Formula, Symmetry, Case, Functional, Formation energy [eV/atom]
TiZrPTe2, C2/m, "ultrathin sheet, 1 monolayer", PBE+D3(BJ), -0.9